{"formula": "CuNi2Te4", "sg": "No. 227", "xc": "r2SCAN meta-GGA", "optical dielectric constant (real part, 633 nm)": -1.5, "imaginary dielectric function ε2(633 nm)": 14}